First-principles data

| compound | space group | theory | remark | formation energy from the elements [eV/atom] | expt. |
|---|---|---|---|---|---|
| AgCuSe$_3$ | C2, no. 5 | MACE-MPA-0 (machine-learned potential) | - | 0.0 | - |
| CuPdV$_3$ | I4mm, no. 107 | vdW-DF2 | doubtful: it includes the strain energy of another functional's geometry | 0.0 | - |
| AlSc$_2$CuO$_5$ | P3m1, no. 156 | r2SCAN+rVV10 | - | -2.8 | - |
| C$_8$H$_{18}$N$_2$Te$_4$ | C2/m, no. 12 | r2SCAN+D3(BJ) | - | 0.0 | - |
| NiPdFeV | P2/m, no. 10 | SevenNet-0 (machine-learned potential) | - | -0.1 | - |
| Ni$_4$LaCaAs$_4$ | P4/mmm, no. 123 | HSE06 | - | -0.9 | - |
| ordered Mg$_{0.2}$Cd$_{0.4}$Hg$_{0.4}$Se | I$\bar{4}$m2, no. 119 | PET-OMAD-S (machine-learned potential) | - | -0.5 | - |
| Ir$_8$Ta | I4/mmm, no. 139 | MACE-MPA-0 (machine-learned potential) | - | -0.2 | - |
| Mn2Ga2Si | P-3m1 | PET-OMat-S (machine-learned potential) | - | -0.2 | - |
| InSc$_2$Y$_2$N$_5$ | C2/m, no. 12 | r²SCAN | - | -1.6 | - |
| In3Al2N2P3 | R3m | r²SCAN | - | -0.4 | - |
| ordered In$_{0.5}$Ga$_{0.5}$P | P3m1, no. 156 | SCAN | - | -0.3 | - |
| CsKGe2H6 | Pm | PBEsol | - | -0.2 | - |
| NiK$_2$H$_4$ | I4/mmm, no. 139 | SCAN | doubtful: it includes the strain energy of another functional's geometry | -0.3 | - |
| MnCu14Ge | P4/mmm | SevenNet-l3i5 (machine-learned potential) | - | 0.1 | - |
| PdSi | Pm-3m | r²SCAN | - | -0.2 | PdSi (Pnma): formation enthalpy -57.8 kJ/mol, or -0.3 eV/atom |
| RuLaSr$_2$O$_6$ | P$\bar{1}$, no. 2 | MACE-MPA-0+D3(BJ) (machine-learned potential) | - | -2.6 | - |
| ZnCo$_3$Ti$_2$ | R$\bar{3}$m, no. 166 | WC | - | -0.3 | - |
| Zr4SnS10 | C2/m | rev-vdW-DF2 | - | -1.4 | - |
| lithium pertechnetate | Cmcm, no. 63 | r²SCAN | doubtful: two programs disagree under PBEsol | -1.9 | - |
| IrV$_2$ | I4/mmm, no. 139 | LDA | - | -0.4 | - |
| Heusler InNi$_2$U | - | HSE06 | doubtful: it includes the strain energy of another functional's geometry | -0.1 | - |
| FeSc$_2$SrO$_6$ | R$\bar{3}$, no. 148 | LAK | doubtful: it includes the strain energy of another functional's geometry | -2.8 | - |
| ordered KGaI$_{0.5}$Br$_{2.5}$ | P1, no. 1 | r²SCAN | - | -1.3 | - |